{"compound": "hexagonal wurtzite Al0.67Sc0.33N(0001) slab between the Ti-terminated (111) surfaces of two TiN electrodes shorted together", "system": "8 cation planes thick, ordered alloy with zigzag chains of the rarer cation, rock-salt TiN strained to fit the film, single domain, with 1/3 O added for each outermost cation at its top interface, polarized away from the top interface", "method": "PBEsol with a finer k-mesh on r2SCAN+rVV10 geometries", "remark": "not checked against measurements; the electrode is strained by up to 5.6%; an interface reacted; includes any change in the interface's reconstruction", "formation energy of the O-rich interface from the stoichiometric one, referenced to O2 at 0 K without correction [eV per O added]": -4.15}
{"compound": "MFM capacitor at V = 0 (film: Pca21 Hf0.5Zr0.5O2 (001), both electrodes: TiN (111) with N termination)", "system": "8 cation planes thick, ordered alloy, rock-salt TiN strained to fit the film, abrupt single-domain model, polarization counted from cubic fluorite, with 1/2 O added for each outermost cation at its top interface, polarized away from the top interface", "method": "PBEsol with a finer k-mesh on r2SCAN+rVV10 geometries", "remark": "not checked against measurements; an electrode reconstructed; an electrode reconstructed in the reference capacitor; includes any change in the interface's reconstruction", "formation energy of the O-rich interface from the stoichiometric one, referenced to O2 at 0 K without correction [eV per O added]": -3.25}
{"compound": "a shorted capacitor of polar (Pca21) ZrO2 (001) between Ti-ended TiN(111) electrodes", "system": "8 cation planes thick, rock-salt TiN strained to fit the film, abrupt single-domain model, polarization counted from cubic fluorite, with 1 O added for each outermost cation at its top interface, polarized toward the top interface", "method": "RPBE on r2SCAN+rVV10 geometries", "remark": "not checked against measurements; includes any change in the interface's reconstruction", "formation energy of the O-rich interface from the stoichiometric one, referenced to O2 at 0 K without correction [eV per O added]": -4.61}